Simulation summary

* NiSi9 (P-3m1): r²SCAN energy relative to the most stable decomposition products 7 meV per atom
* ReFe16Al34 (I4/m), double counting: fixed, bands: r2scan, kelvin: 600: r²SCAN+DMFT at 600 K with a fixed double counting, paramagnetic paramagnetic DMFT band gap 0.0 eV, DMFT quasiparticle mass enhancement m*/mb 1.07, DMFT-calculated electronic heat capacity coefficient per f.u. 26.8 mJ/(mol K²), maximum persistent local magnetic moment along one axis in the paramagnetic state (DMFT) 0.09 μ_B, largest instantaneous local magnetic moment along one axis from DMFT 1.55 μ_B
* Mn2ReO6 (P-31m): r²SCAN net magnetization 0.0 Bohr magnetons per atom
* NiGa2ZrN4 (Pmn21): r²SCAN formation energy from the elements -0.6 eV atom⁻¹
* Bi4GeSe4 (P-3m1): r²SCAN+D4 net magnetization 0.0 Bohr magnetons per atom
* LiAl2Cr3O6(CO3)2 (R-3): r²SCAN (remark: the magnetic order is undecided) largest atom-resolved magnetic moment 2.28 μ_B, magnetization 0.19 T, lowest energy among non-FM spin configurations, referenced to FM -176.3 meV per magnetic atom
* RhIn3 (P42/mnm): r²SCAN net magnetization 0.0 Bohr magnetons per atom
* Sc2WFeOs4B2 (P4/mbm): r²SCAN formation energy from the elements -0.5 eV atom⁻¹
* MnSn(PO4)2 (P21/m): r²SCAN+U calculated Eg^dir 2.04 eV
* TiMoC2 (P63/mmc): PBEsol compression modulus 324 GPa
* trirutile Cr2WO6: r²SCAN+U compression modulus 233 GPa
* BAsO3Se (P21): r²SCAN+rVV10 formation energy from the elements -1.6 eV atom⁻¹